[PET-OMat-S (machine-learned potential)] tetragonal NaAuCl2 (space group P4/mmm): B0 = 36 GPa
[MACE-MPA-0 (machine-learned potential)] Al3NPAs (space group P3m1): B0 = 96 GPa